| Formula | Symmetry | Theory | Result |
|---|---|---|---|
| intermetallic Pd2Au8Sn | C2/m, no. 12 | r²SCAN | EFG Vzz (Pd) -0.89 ×10²¹ V/m²; ηQ(Pd) 0.89; abs(CQ) for Pd 14.2 MHz; highest zero-field quadrupole resonance frequency of the Pd nuclei 3.82 MHz; EFG Vzz (Sn) -1.58 ×10²¹ V/m²; ηQ(Sn) 0.74 |
| ZrPd14In | P4/mmm | r²SCAN | 4d-projected electron count per Zr site in the occupied bands 2.7; occupied Zr 4d band centre relative to EF -3.25 eV; 4d-projected electron count per Pd site in the occupied bands 9.3; occupied Pd 4d band centre relative to EF -2.58 eV; 5s-projected electron count per In site in the occupied bands 1.1; occupied In 5s band centre relative to EF -6.54 eV |